Relaxed structures from a DFT study of Br at the Σ3 (111)[1-10] symmetric tilt grain boundary in fcc Cu

They can include metastable forms and reference structures, such as a clean host or a free molecule. Learned potentials proposed many of the starting structures, and made any amorphous part.

A periodic cell (1 Br and 143 Cu atoms), relaxed in r2SCAN with the first 12 atoms held:
144
Lattice="7.5851 -4.3793 0 7.5851 4.3793 0 0 0 24.7719" pbc="T T T"
Cu 5.057 -2.19 0
Cu 7.585 -2.19 0
Cu 10.113 -2.19 0
Cu 1.264 0 0
Cu 3.793 0 0
Cu 6.321 0 0
Cu 8.849 0 0
Cu 11.378 0 0
Cu 13.906 0 0
Cu 5.057 2.19 0
Cu 7.585 2.19 0
Cu 10.113 2.19 0
Cu 6.315 -2.916 2.058
Cu 8.844 -2.916 2.058
Cu 2.523 -0.727 2.058
Cu 5.051 -0.726 2.06
Cu 7.58 -0.727 2.06
Cu 10.11 -0.727 2.06
Cu 12.637 -0.727 2.061
Cu 3.789 1.464 2.059
Cu 6.317 1.462 2.06
Cu 8.844 1.461 2.059
Cu 11.371 1.463 2.06
Cu 7.58 3.652 2.058
Cu 7.575 -3.643 4.11
Cu 3.782 -1.453 4.113
Cu 6.309 -1.454 4.114
Cu 8.84 -1.455 4.114
Cu 11.37 -1.455 4.116
Cu 2.52 0.736 4.11
Cu 5.049 0.737 4.115
Cu 7.577 0.734 4.116
Cu 10.104 0.733 4.115
Cu 12.631 0.737 4.114
Cu 6.312 2.925 4.114
Cu 8.84 2.924 4.11
Cu 5.038 -2.179 6.17
Cu 7.57 -2.182 6.167
Cu 10.102 -2.182 6.168
Cu 1.251 0.008 6.161
Cu 3.78 0.009 6.167
Cu 6.308 0.007 6.172
Cu 8.836 0.001 6.171
Cu 11.365 0.008 6.173
Cu 13.892 0.01 6.167
Cu 5.049 2.201 6.171
Cu 7.573 2.196 6.168
Cu 10.099 2.197 6.167
Cu 6.285 -2.898 8.21
Cu 8.831 -2.904 8.216
Cu 2.514 -0.721 8.216
Cu 5.038 -0.716 8.234
Cu 7.564 -0.723 8.234
Cu 10.099 -0.724 8.234
Cu 12.626 -0.715 8.234
Cu 8.832 1.45 8.212
Cu 3.793 1.48 8.212
Cu 6.309 1.47 8.234
Cu 11.356 1.47 8.234
Cu 7.563 3.658 8.216
Cu 7.512 -3.607 10.215
Cu 2.555 0.77 10.216
Cu 8.828 2.876 10.216
Cu 3.775 -1.449 10.297
Cu 6.291 -1.442 10.295
Cu 8.827 -1.444 10.298
Cu 11.365 -1.442 10.297
Cu 5.045 0.746 10.296
Cu 7.564 0.733 10.297
Cu 10.094 0.732 10.296
Cu 12.611 0.747 10.296
Cu 6.297 2.931 10.298
Cu 5.026 -2.171 12.387
Cu 7.506 -2.1 12.385
Cu 10.143 -2.102 12.387
Br 1.242 0.013 12.383
Cu 3.863 0.021 12.388
Cu 6.298 0.014 12.387
Cu 8.826 0.005 12.387
Cu 11.355 0.014 12.387
Cu 13.79 0.024 12.385
Cu 7.524 2.121 12.387
Cu 10.131 2.119 12.388
Cu 5.042 2.208 12.387
Cu 3.775 -1.449 14.475
Cu 6.292 -1.442 14.478
Cu 8.827 -1.445 14.475
Cu 11.365 -1.443 14.476
Cu 5.046 0.746 14.477
Cu 7.564 0.733 14.476
Cu 10.095 0.732 14.477
Cu 12.613 0.747 14.478
Cu 6.297 2.932 14.475
Cu 7.517 -3.61 14.558
Cu 2.558 0.769 14.557
Cu 8.831 2.875 14.557
Cu 5.038 -0.717 16.539
Cu 7.564 -0.724 16.54
Cu 10.099 -0.724 16.538
Cu 12.627 -0.714 16.54
Cu 6.309 1.47 16.538
Cu 11.357 1.47 16.538
Cu 6.286 -2.899 16.563
Cu 8.833 -2.905 16.557
Cu 2.515 -0.722 16.556
Cu 8.832 1.449 16.561
Cu 3.794 1.481 16.561
Cu 7.565 3.657 16.557
Cu 5.037 -2.178 18.602
Cu 7.572 -2.183 18.606
Cu 10.103 -2.181 18.605
Cu 1.253 0.007 18.611
Cu 3.78 0.01 18.605
Cu 6.307 0.008 18.6
Cu 8.836 0 18.602
Cu 11.364 0.008 18.6
Cu 13.893 0.009 18.606
Cu 5.05 2.202 18.602
Cu 7.573 2.195 18.605
Cu 10.099 2.196 18.605
Cu 7.576 -3.644 20.662
Cu 3.781 -1.453 20.659
Cu 6.309 -1.454 20.657
Cu 8.84 -1.455 20.66
Cu 11.369 -1.454 20.657
Cu 2.52 0.736 20.662
Cu 5.049 0.738 20.657
Cu 7.576 0.734 20.657
Cu 10.102 0.733 20.657
Cu 12.631 0.737 20.657
Cu 6.313 2.925 20.66
Cu 8.84 2.924 20.662
Cu 6.314 -2.916 22.712
Cu 8.844 -2.916 22.714
Cu 2.523 -0.727 22.714
Cu 5.051 -0.725 22.712
Cu 7.58 -0.727 22.712
Cu 10.108 -0.727 22.712
Cu 12.637 -0.727 22.712
Cu 3.788 1.465 22.714
Cu 6.316 1.463 22.712
Cu 8.843 1.461 22.714
Cu 11.371 1.462 22.712
Cu 7.58 3.652 22.714

A periodic cell (1 Br and 143 Cu atoms), relaxed in r2SCAN with the first 12 atoms held:
144
Lattice="7.5851 -4.3793 0 7.5851 4.3793 0 0 0 24.7719" pbc="T T T"
Cu 5.057 -2.19 0
Cu 7.585 -2.19 0
Cu 10.113 -2.19 0
Cu 1.264 0 0
Cu 3.793 0 0
Cu 6.321 0 0
Cu 8.849 0 0
Cu 11.378 0 0
Cu 13.906 0 0
Cu 5.057 2.19 0
Cu 7.585 2.19 0
Cu 10.113 2.19 0
Cu 6.316 -2.916 2.061
Cu 8.844 -2.917 2.058
Cu 2.525 -0.729 2.058
Cu 5.051 -0.727 2.058
Cu 7.58 -0.727 2.06
Cu 10.11 -0.729 2.059
Cu 12.64 -0.728 2.061
Cu 3.79 1.463 2.058
Cu 6.318 1.463 2.061
Cu 8.847 1.461 2.061
Cu 11.373 1.46 2.061
Cu 7.582 3.652 2.059
Cu 7.575 -3.642 4.112
Cu 3.783 -1.456 4.113
Cu 6.306 -1.451 4.114
Cu 8.838 -1.455 4.112
Cu 11.37 -1.454 4.114
Cu 2.52 0.735 4.108
Cu 5.048 0.736 4.113
Cu 7.576 0.735 4.116
Cu 10.105 0.728 4.116
Cu 12.633 0.735 4.116
Cu 6.318 2.929 4.116
Cu 8.841 2.923 4.114
Cu 5.039 -2.182 6.179
Cu 7.551 -2.17 6.156
Cu 10.098 -2.176 6.162
Cu 1.245 0.007 6.162
Cu 3.78 0.007 6.161
Cu 6.306 0.012 6.179
Cu 8.831 0.006 6.179
Cu 11.366 0.005 6.179
Cu 13.892 0.014 6.179
Cu 5.061 2.209 6.157
Cu 7.575 2.197 6.179
Cu 10.099 2.177 6.157
Cu 6.296 -2.906 8.244
Cu 8.781 -2.88 8.16
Cu 2.511 -0.775 8.161
Cu 5.046 -0.723 8.24
Cu 7.561 -0.714 8.244
Cu 10.095 -0.713 8.241
Cu 12.63 -0.714 8.244
Cu 3.823 1.498 8.161
Cu 6.312 1.472 8.243
Cu 8.83 1.463 8.244
Cu 11.363 1.461 8.243
Cu 7.562 3.657 8.241
Cu 7.475 -3.634 10.327
Cu 3.819 -1.528 10.329
Cu 6.3 -1.448 10.328
Cu 8.782 -1.372 10.327
Cu 11.405 -1.372 10.328
Br 2.51 0.741 10.344
Cu 5.129 0.741 10.329
Cu 7.566 0.741 10.328
Cu 10.094 0.739 10.328
Cu 12.623 0.741 10.328
Cu 6.304 2.932 10.328
Cu 8.788 2.853 10.328
Cu 5.04 -2.184 12.417
Cu 7.555 -2.172 12.426
Cu 6.308 0.012 12.417
Cu 8.824 0.019 12.417
Cu 11.361 0.019 12.416
Cu 13.877 0.013 12.417
Cu 5.046 2.206 12.425
Cu 7.56 2.195 12.416
Cu 10.094 2.191 12.425
Cu 10.093 -2.12 12.5
Cu 1.194 -0.016 12.499
Cu 3.824 -0.018 12.501
Cu 7.56 -3.629 14.5
Cu 3.772 -1.464 14.498
Cu 6.295 -1.444 14.493
Cu 8.82 -1.448 14.5
Cu 11.376 -1.447 14.498
Cu 2.513 0.739 14.497
Cu 7.568 0.739 14.486
Cu 10.097 0.727 14.492
Cu 12.626 0.741 14.486
Cu 5.05 0.75 14.498
Cu 6.315 2.936 14.492
Cu 8.838 2.915 14.498
Cu 6.308 -2.91 16.548
Cu 5.041 -0.721 16.548
Cu 7.571 -0.723 16.548
Cu 10.103 -0.727 16.548
Cu 12.632 -0.721 16.547
Cu 6.311 1.469 16.547
Cu 8.837 1.464 16.547
Cu 11.365 1.465 16.547
Cu 7.578 3.658 16.548
Cu 8.84 -2.914 16.553
Cu 2.517 -0.724 16.552
Cu 3.782 1.467 16.552
Cu 5.046 -2.183 18.602
Cu 7.575 -2.184 18.605
Cu 10.104 -2.184 18.607
Cu 1.255 0.006 18.608
Cu 3.782 0.006 18.608
Cu 6.311 0.006 18.602
Cu 8.84 0.006 18.602
Cu 11.366 0.006 18.601
Cu 13.896 0.005 18.602
Cu 5.047 2.197 18.604
Cu 7.574 2.197 18.601
Cu 10.102 2.195 18.604
Cu 7.576 -3.645 20.658
Cu 3.784 -1.456 20.66
Cu 6.311 -1.454 20.66
Cu 8.841 -1.454 20.659
Cu 11.369 -1.453 20.659
Cu 2.52 0.735 20.663
Cu 5.049 0.736 20.66
Cu 7.577 0.736 20.656
Cu 10.104 0.735 20.66
Cu 12.632 0.734 20.656
Cu 6.312 2.925 20.66
Cu 8.84 2.924 20.659
Cu 6.315 -2.918 22.712
Cu 8.843 -2.916 22.712
Cu 2.524 -0.728 22.714
Cu 5.052 -0.727 22.714
Cu 7.581 -0.726 22.712
Cu 10.109 -0.727 22.713
Cu 12.637 -0.727 22.713
Cu 3.789 1.463 22.714
Cu 6.318 1.464 22.713
Cu 8.845 1.463 22.713
Cu 11.373 1.461 22.713
Cu 7.581 3.652 22.713

A slab (1 Br and 144 Cu atoms), relaxed in r2SCAN with the first 12 atoms held:
145
Lattice="7.5851 -4.3793 0 7.5851 4.3793 0 0 0 35.64" pbc="T T F"
Cu 5.057 -2.19 18.85
Cu 7.586 -2.19 18.85
Cu 10.114 -2.19 18.85
Cu 1.265 0 18.85
Cu 3.793 0 18.85
Cu 6.322 0 18.85
Cu 8.85 0 18.85
Cu 11.378 0 18.85
Cu 13.907 0 18.85
Cu 5.057 2.189 18.85
Cu 7.586 2.189 18.85
Cu 10.114 2.189 18.85
Cu 5.059 -2.188 6.481
Cu 7.587 -2.188 6.48
Cu 10.116 -2.188 6.48
Cu 1.266 0.002 6.48
Cu 3.795 0.002 6.48
Cu 6.323 0.002 6.481
Cu 8.851 0.002 6.481
Cu 11.38 0.002 6.481
Cu 13.908 0.002 6.48
Cu 5.059 2.192 6.481
Cu 7.587 2.192 6.48
Cu 10.116 2.192 6.48
Cu 7.586 -3.647 8.522
Cu 3.793 -1.457 8.522
Cu 6.322 -1.457 8.523
Cu 8.85 -1.457 8.523
Cu 11.378 -1.457 8.523
Cu 2.529 0.733 8.522
Cu 5.057 0.732 8.523
Cu 7.586 0.733 8.523
Cu 10.114 0.732 8.523
Cu 12.643 0.732 8.523
Cu 6.321 2.922 8.523
Cu 8.85 2.922 8.522
Cu 6.324 -2.919 10.582
Cu 8.853 -2.919 10.582
Cu 2.532 -0.729 10.582
Cu 5.06 -0.73 10.582
Cu 7.589 -0.729 10.582
Cu 10.117 -0.729 10.582
Cu 12.646 -0.73 10.582
Cu 3.796 1.46 10.582
Cu 6.324 1.461 10.582
Cu 8.853 1.46 10.582
Cu 11.382 1.46 10.582
Cu 7.589 3.65 10.582
Cu 5.059 -2.189 12.648
Cu 7.587 -2.189 12.648
Cu 10.116 -2.189 12.648
Cu 1.266 0.001 12.648
Cu 3.795 0.001 12.647
Cu 6.323 0.001 12.647
Cu 8.852 0.001 12.648
Cu 11.38 0.001 12.647
Cu 13.909 0.001 12.648
Cu 5.059 2.191 12.648
Cu 7.587 2.191 12.648
Cu 10.116 2.191 12.648
Cu 7.585 -3.648 14.715
Cu 3.792 -1.458 14.714
Cu 6.321 -1.458 14.714
Cu 8.85 -1.458 14.714
Cu 11.378 -1.458 14.714
Cu 2.529 0.732 14.715
Cu 5.057 0.732 14.714
Cu 7.585 0.731 14.714
Cu 10.114 0.731 14.714
Cu 12.642 0.731 14.714
Cu 6.321 2.921 14.714
Cu 8.849 2.921 14.715
Cu 6.319 -2.918 16.779
Cu 8.848 -2.918 16.78
Cu 2.527 -0.728 16.78
Cu 5.056 -0.728 16.779
Cu 7.584 -0.729 16.779
Cu 10.113 -0.729 16.779
Cu 12.641 -0.728 16.78
Cu 3.792 1.461 16.779
Cu 6.32 1.461 16.779
Cu 8.848 1.461 16.779
Cu 11.376 1.461 16.779
Cu 7.584 3.651 16.78
Cu 6.322 -2.92 20.921
Cu 8.851 -2.918 20.921
Cu 2.532 -0.731 20.921
Cu 5.059 -0.729 20.919
Cu 7.586 -0.731 20.92
Cu 10.116 -0.731 20.921
Cu 12.644 -0.73 20.92
Cu 3.795 1.46 20.922
Cu 6.324 1.459 20.921
Cu 8.851 1.458 20.922
Cu 11.379 1.458 20.919
Cu 7.586 3.648 20.921
Cu 7.588 -3.65 22.983
Cu 3.799 -1.463 22.988
Cu 6.323 -1.46 22.987
Cu 8.852 -1.457 22.988
Cu 11.381 -1.46 22.987
Cu 2.531 0.729 22.983
Cu 5.06 0.729 22.988
Cu 7.587 0.728 22.988
Cu 10.117 0.729 22.987
Cu 12.644 0.729 22.987
Cu 6.32 2.917 22.988
Cu 8.852 2.919 22.983
Cu 7.592 -2.193 25.048
Cu 10.114 -2.194 25.048
Cu 1.267 -0.001 25.05
Cu 3.792 -0.002 25.048
Cu 13.913 -0.003 25.048
Cu 7.59 2.193 25.048
Cu 10.116 2.193 25.048
Cu 5.068 -2.195 25.061
Cu 6.324 0 25.052
Cu 8.853 0.008 25.061
Cu 11.381 -0.002 25.052
Cu 5.052 2.184 25.061
Cu 6.341 -2.93 27.131
Cu 8.851 -2.929 27.128
Cu 2.522 -0.725 27.128
Cu 5.055 -0.727 27.098
Cu 7.587 -0.734 27.098
Cu 10.116 -0.734 27.099
Cu 12.648 -0.727 27.098
Cu 3.776 1.449 27.132
Cu 6.326 1.462 27.099
Cu 8.851 1.481 27.132
Cu 11.375 1.462 27.098
Cu 7.595 3.654 27.128
Cu 3.825 -1.478 29.128
Cu 6.321 -1.447 29.143
Cu 8.853 -1.427 29.128
Cu 11.385 -1.447 29.144
Cu 5.074 0.725 29.144
Cu 7.579 0.719 29.144
Cu 10.127 0.719 29.144
Cu 12.632 0.726 29.143
Cu 6.295 2.902 29.128
Cu 7.546 -3.625 29.203
Cu 2.574 0.754 29.203
Cu 8.853 2.869 29.202
Br 1.268 0.001 31.196

A slab (1 Br and 144 Cu atoms), relaxed in r2SCAN with the first 12 atoms held:
145
Lattice="7.5851 -4.3793 0 7.5851 4.3793 0 0 0 35.64" pbc="T T F"
Cu 5.057 -2.19 18.85
Cu 7.586 -2.19 18.85
Cu 10.114 -2.19 18.85
Cu 1.265 0 18.85
Cu 3.793 0 18.85
Cu 6.322 0 18.85
Cu 8.85 0 18.85
Cu 11.378 0 18.85
Cu 13.907 0 18.85
Cu 5.057 2.189 18.85
Cu 7.586 2.189 18.85
Cu 10.114 2.189 18.85
Cu 5.06 -2.189 6.481
Cu 7.588 -2.189 6.481
Cu 10.116 -2.188 6.48
Cu 1.267 0.001 6.481
Cu 3.795 0.001 6.481
Cu 6.324 0.001 6.481
Cu 8.852 0.001 6.481
Cu 11.381 0.001 6.481
Cu 13.909 0.001 6.481
Cu 5.059 2.191 6.481
Cu 7.588 2.191 6.481
Cu 10.116 2.191 6.481
Cu 7.586 -3.648 8.523
Cu 3.794 -1.458 8.523
Cu 6.322 -1.458 8.523
Cu 8.851 -1.458 8.523
Cu 11.379 -1.458 8.523
Cu 2.53 0.732 8.522
Cu 5.058 0.732 8.523
Cu 7.586 0.732 8.523
Cu 10.115 0.732 8.523
Cu 12.643 0.732 8.523
Cu 6.322 2.921 8.523
Cu 8.851 2.922 8.523
Cu 6.325 -2.92 10.582
Cu 8.854 -2.92 10.581
Cu 2.533 -0.73 10.582
Cu 5.061 -0.73 10.582
Cu 7.59 -0.73 10.582
Cu 10.118 -0.73 10.582
Cu 12.646 -0.73 10.582
Cu 3.797 1.46 10.582
Cu 6.325 1.459 10.583
Cu 8.854 1.46 10.582
Cu 11.382 1.46 10.583
Cu 7.589 3.649 10.582
Cu 5.06 -2.189 12.648
Cu 7.588 -2.19 12.648
Cu 10.116 -2.19 12.648
Cu 1.267 0.001 12.648
Cu 3.796 0 12.648
Cu 6.324 0 12.648
Cu 8.852 0 12.648
Cu 11.381 0 12.648
Cu 13.909 0 12.648
Cu 5.059 2.19 12.648
Cu 7.588 2.19 12.648
Cu 10.116 2.19 12.648
Cu 7.585 -3.648 14.715
Cu 3.793 -1.459 14.714
Cu 6.322 -1.459 14.714
Cu 8.85 -1.459 14.715
Cu 11.378 -1.459 14.714
Cu 2.529 0.731 14.715
Cu 5.057 0.731 14.714
Cu 7.585 0.731 14.714
Cu 10.114 0.731 14.714
Cu 12.642 0.731 14.714
Cu 6.321 2.921 14.714
Cu 8.85 2.921 14.714
Cu 6.32 -2.918 16.78
Cu 8.848 -2.918 16.779
Cu 2.528 -0.729 16.78
Cu 5.056 -0.729 16.778
Cu 7.584 -0.729 16.78
Cu 10.113 -0.729 16.78
Cu 12.641 -0.729 16.779
Cu 3.792 1.461 16.78
Cu 6.32 1.461 16.78
Cu 8.849 1.461 16.778
Cu 11.377 1.461 16.78
Cu 7.584 3.651 16.78
Cu 6.322 -2.92 20.921
Cu 8.852 -2.92 20.921
Cu 2.532 -0.731 20.921
Cu 5.059 -0.731 20.92
Cu 7.588 -0.729 20.921
Cu 10.116 -0.729 20.921
Cu 12.645 -0.73 20.922
Cu 3.796 1.459 20.921
Cu 6.324 1.46 20.919
Cu 8.852 1.459 20.922
Cu 11.38 1.459 20.919
Cu 7.587 3.648 20.921
Cu 7.589 -3.651 22.986
Cu 3.799 -1.462 22.988
Cu 6.326 -1.461 22.985
Cu 8.854 -1.46 22.986
Cu 11.382 -1.461 22.985
Cu 2.533 0.729 22.986
Cu 5.064 0.728 22.987
Cu 7.59 0.731 22.987
Cu 10.118 0.732 22.988
Cu 12.644 0.728 22.987
Cu 6.323 2.917 22.988
Cu 8.854 2.919 22.985
Cu 5.069 -2.195 25.053
Cu 7.594 -2.193 25.054
Cu 10.116 -2.192 25.053
Cu 1.27 0.002 25.053
Cu 3.8 -0.002 25.05
Cu 6.334 -0.004 25.053
Cu 8.855 0.001 25.051
Cu 11.377 -0.005 25.052
Cu 13.911 -0.002 25.051
Cu 5.056 2.185 25.053
Cu 7.591 2.196 25.052
Cu 10.119 2.196 25.053
Cu 6.339 -2.926 27.126
Cu 8.854 -2.919 27.141
Cu 2.531 -0.715 27.126
Cu 5.066 -0.732 27.096
Cu 7.602 -0.739 27.126
Cu 10.105 -0.738 27.126
Cu 12.642 -0.732 27.097
Cu 3.783 1.454 27.126
Cu 6.325 1.46 27.091
Cu 8.854 1.465 27.097
Cu 11.382 1.46 27.091
Cu 7.591 3.665 27.126
Cu 3.808 -1.472 29.139
Cu 6.302 -1.446 29.134
Cu 11.409 -1.446 29.134
Cu 5.077 0.726 29.138
Cu 7.586 0.743 29.139
Cu 10.125 0.743 29.139
Cu 12.634 0.727 29.139
Cu 6.318 2.907 29.139
Cu 8.856 2.89 29.135
Cu 7.555 -3.671 29.206
Cu 8.855 -1.419 29.205
Cu 2.57 0.709 29.204
Br 8.854 -2.919 31.209

A slab (1 Br and 143 Cu atoms), relaxed in r2SCAN with the first 12 atoms held:
144
Lattice="7.5851 -4.3793 0 7.5851 4.3793 0 0 0 35.64" pbc="T T F"
Cu 5.057 -2.19 18.85
Cu 7.586 -2.19 18.85
Cu 10.114 -2.19 18.85
Cu 1.265 0 18.85
Cu 3.793 0 18.85
Cu 6.322 0 18.85
Cu 8.85 0 18.85
Cu 11.378 0 18.85
Cu 13.907 0 18.85
Cu 5.057 2.189 18.85
Cu 7.586 2.189 18.85
Cu 10.114 2.189 18.85
Cu 5.055 -2.187 6.481
Cu 7.584 -2.187 6.481
Cu 10.112 -2.187 6.481
Cu 1.263 0.003 6.482
Cu 3.791 0.003 6.481
Cu 6.319 0.003 6.481
Cu 8.848 0.003 6.482
Cu 11.376 0.003 6.482
Cu 13.905 0.003 6.482
Cu 5.055 2.193 6.481
Cu 7.583 2.193 6.482
Cu 10.112 2.193 6.482
Cu 7.583 -3.646 8.523
Cu 3.79 -1.456 8.523
Cu 6.319 -1.457 8.523
Cu 8.847 -1.456 8.523
Cu 11.375 -1.456 8.523
Cu 2.526 0.733 8.523
Cu 5.055 0.733 8.523
Cu 7.583 0.733 8.523
Cu 10.111 0.733 8.523
Cu 12.639 0.733 8.523
Cu 6.318 2.923 8.523
Cu 8.847 2.923 8.523
Cu 6.322 -2.918 10.583
Cu 8.85 -2.918 10.582
Cu 2.529 -0.729 10.583
Cu 5.058 -0.729 10.582
Cu 7.586 -0.729 10.582
Cu 10.115 -0.729 10.583
Cu 12.643 -0.729 10.583
Cu 3.794 1.461 10.582
Cu 6.322 1.461 10.583
Cu 8.85 1.461 10.583
Cu 11.379 1.461 10.582
Cu 7.586 3.651 10.582
Cu 5.057 -2.188 12.648
Cu 7.586 -2.188 12.648
Cu 10.114 -2.189 12.648
Cu 1.265 0.001 12.649
Cu 3.793 0.002 12.648
Cu 6.321 0.001 12.648
Cu 8.85 0 12.648
Cu 11.378 0.001 12.648
Cu 13.907 0.001 12.648
Cu 5.057 2.191 12.648
Cu 7.585 2.191 12.648
Cu 10.114 2.191 12.648
Cu 7.584 -3.648 14.715
Cu 3.791 -1.458 14.715
Cu 6.319 -1.458 14.715
Cu 8.849 -1.458 14.715
Cu 11.377 -1.458 14.714
Cu 2.527 0.731 14.715
Cu 5.055 0.732 14.714
Cu 7.584 0.732 14.713
Cu 10.112 0.732 14.715
Cu 12.641 0.732 14.713
Cu 6.32 2.921 14.715
Cu 8.848 2.921 14.714
Cu 6.319 -2.918 16.78
Cu 8.848 -2.918 16.78
Cu 2.527 -0.729 16.781
Cu 5.055 -0.728 16.779
Cu 7.584 -0.728 16.778
Cu 10.112 -0.729 16.78
Cu 12.641 -0.728 16.78
Cu 3.791 1.461 16.779
Cu 6.32 1.461 16.779
Cu 8.848 1.461 16.78
Cu 11.377 1.461 16.779
Cu 7.584 3.651 16.779
Cu 6.323 -2.921 20.917
Cu 8.85 -2.92 20.923
Cu 2.529 -0.731 20.923
Cu 5.057 -0.73 20.919
Cu 7.588 -0.73 20.921
Cu 10.115 -0.731 20.92
Cu 12.642 -0.731 20.92
Cu 3.794 1.46 20.924
Cu 6.322 1.459 20.919
Cu 8.851 1.461 20.918
Cu 11.379 1.46 20.922
Cu 7.587 3.649 20.923
Cu 7.584 -3.651 22.99
Cu 3.796 -1.459 22.987
Cu 6.322 -1.461 22.98
Cu 8.851 -1.459 22.987
Cu 11.379 -1.457 22.991
Cu 2.53 0.73 22.989
Cu 5.059 0.729 22.989
Cu 7.587 0.73 22.983
Cu 10.113 0.729 22.981
Cu 12.644 0.731 22.983
Cu 6.321 2.919 22.982
Cu 8.848 2.917 22.991
Cu 7.587 -2.189 25.044
Cu 5.056 2.19 25.05
Cu 10.116 2.193 25.044
Cu 5.061 -2.188 25.052
Cu 10.114 -2.188 25.054
Cu 1.264 0.001 25.05
Cu 3.793 0.002 25.055
Cu 6.326 -0.005 25.053
Cu 8.852 0.005 25.052
Cu 11.375 0.008 25.054
Cu 13.898 -0.006 25.055
Cu 7.576 2.188 25.054
Cu 6.326 -2.916 27.088
Cu 8.867 -2.928 27.125
Cu 2.527 -0.706 27.128
Cu 5.047 -0.715 27.118
Cu 7.598 -0.738 27.106
Cu 10.119 -0.741 27.118
Cu 12.622 -0.738 27.125
Cu 3.778 1.455 27.121
Cu 6.301 1.45 27.125
Cu 8.852 1.466 27.089
Cu 11.376 1.479 27.108
Cu 7.594 3.656 27.098
Cu 7.556 -3.651 29.109
Cu 3.791 -1.475 29.139
Cu 6.331 -1.469 29.134
Cu 8.836 -1.452 29.138
Cu 7.592 0.722 29.146
Cu 10.111 0.743 29.136
Cu 12.639 0.74 29.147
Cu 6.344 2.933 29.131
Cu 8.833 2.894 29.11
Cu 11.382 -1.435 29.182
Cu 5.08 0.723 29.182
Br 3.325 1.187 30.818

A slab (1 Br and 143 Cu atoms), relaxed in r2SCAN with the first 12 atoms held:
144
Lattice="7.5851 -4.3793 0 7.5851 4.3793 0 0 0 35.64" pbc="T T F"
Cu 5.057 -2.19 18.85
Cu 7.586 -2.19 18.85
Cu 10.114 -2.19 18.85
Cu 1.265 0 18.85
Cu 3.793 0 18.85
Cu 6.322 0 18.85
Cu 8.85 0 18.85
Cu 11.378 0 18.85
Cu 13.907 0 18.85
Cu 5.057 2.189 18.85
Cu 7.586 2.189 18.85
Cu 10.114 2.189 18.85
Cu 5.053 -2.187 6.481
Cu 7.582 -2.188 6.481
Cu 10.11 -2.187 6.48
Cu 1.261 0.002 6.481
Cu 3.789 0.002 6.481
Cu 6.318 0.002 6.481
Cu 8.846 0.002 6.481
Cu 11.374 0.002 6.482
Cu 13.903 0.002 6.482
Cu 5.053 2.192 6.481
Cu 7.582 2.192 6.482
Cu 10.11 2.192 6.482
Cu 7.581 -3.647 8.523
Cu 3.788 -1.457 8.523
Cu 6.317 -1.457 8.523
Cu 8.845 -1.457 8.522
Cu 11.373 -1.457 8.523
Cu 2.524 0.733 8.523
Cu 5.053 0.733 8.523
Cu 7.581 0.733 8.523
Cu 10.109 0.733 8.523
Cu 12.637 0.733 8.523
Cu 6.317 2.922 8.523
Cu 8.845 2.922 8.523
Cu 6.32 -2.919 10.583
Cu 8.848 -2.919 10.582
Cu 2.528 -0.729 10.583
Cu 5.056 -0.729 10.582
Cu 7.585 -0.729 10.582
Cu 10.113 -0.729 10.582
Cu 12.641 -0.729 10.582
Cu 3.792 1.461 10.582
Cu 6.321 1.461 10.583
Cu 8.849 1.461 10.583
Cu 11.377 1.46 10.583
Cu 7.584 3.65 10.582
Cu 5.056 -2.188 12.648
Cu 7.584 -2.189 12.648
Cu 10.113 -2.189 12.647
Cu 1.263 0.001 12.648
Cu 3.792 0.001 12.648
Cu 6.32 0 12.648
Cu 8.848 0 12.648
Cu 11.377 0.001 12.648
Cu 13.905 0.001 12.648
Cu 5.056 2.191 12.648
Cu 7.584 2.191 12.647
Cu 10.113 2.19 12.648
Cu 7.583 -3.648 14.715
Cu 3.79 -1.459 14.714
Cu 6.318 -1.458 14.715
Cu 8.847 -1.458 14.714
Cu 11.376 -1.458 14.714
Cu 2.526 0.731 14.715
Cu 5.054 0.732 14.714
Cu 7.583 0.732 14.713
Cu 10.111 0.731 14.715
Cu 12.639 0.731 14.713
Cu 6.319 2.921 14.714
Cu 8.847 2.921 14.714
Cu 6.319 -2.918 16.78
Cu 8.847 -2.918 16.78
Cu 2.527 -0.729 16.78
Cu 5.054 -0.728 16.779
Cu 7.583 -0.728 16.778
Cu 10.112 -0.729 16.78
Cu 12.64 -0.728 16.779
Cu 3.791 1.461 16.78
Cu 6.319 1.461 16.779
Cu 8.847 1.461 16.78
Cu 11.377 1.461 16.78
Cu 7.584 3.651 16.78
Cu 6.323 -2.921 20.918
Cu 8.849 -2.922 20.923
Cu 2.53 -0.732 20.924
Cu 5.057 -0.731 20.92
Cu 7.587 -0.731 20.921
Cu 10.115 -0.731 20.919
Cu 12.643 -0.732 20.922
Cu 3.795 1.458 20.923
Cu 6.322 1.459 20.918
Cu 8.85 1.46 20.92
Cu 11.38 1.459 20.92
Cu 7.588 3.648 20.921
Cu 7.583 -3.653 22.991
Cu 3.797 -1.462 22.99
Cu 6.322 -1.462 22.982
Cu 8.851 -1.461 22.984
Cu 11.378 -1.461 22.986
Cu 2.53 0.728 22.986
Cu 5.062 0.726 22.991
Cu 7.585 0.729 22.983
Cu 10.115 0.729 22.98
Cu 12.644 0.73 22.984
Cu 6.323 2.917 22.983
Cu 8.848 2.917 22.991
Cu 7.588 -2.19 25.045
Cu 1.264 0 25.05
Cu 8.852 0.002 25.046
Cu 11.375 0 25.046
Cu 5.054 2.19 25.045
Cu 10.114 2.191 25.047
Cu 5.063 -2.192 25.057
Cu 10.113 -2.19 25.051
Cu 3.792 0 25.05
Cu 6.33 -0.008 25.061
Cu 13.897 -0.009 25.061
Cu 7.58 2.188 25.057
Cu 6.336 -2.917 27.102
Cu 8.866 -2.928 27.12
Cu 2.527 -0.706 27.131
Cu 5.042 -0.72 27.105
Cu 7.607 -0.742 27.128
Cu 10.113 -0.746 27.117
Cu 12.618 -0.741 27.13
Cu 3.774 1.452 27.121
Cu 6.304 1.462 27.101
Cu 8.849 1.459 27.093
Cu 11.377 1.459 27.094
Cu 7.597 3.659 27.106
Cu 7.567 -3.654 29.128
Cu 3.805 -1.483 29.113
Cu 6.304 -1.455 29.14
Cu 5.077 0.726 29.128
Cu 7.579 0.736 29.146
Cu 12.649 0.737 29.148
Cu 10.114 0.756 29.12
Cu 6.339 2.924 29.142
Cu 8.838 2.895 29.113
Cu 8.812 -1.446 29.181
Cu 11.416 -1.447 29.183
Br 10.111 -2.649 30.845
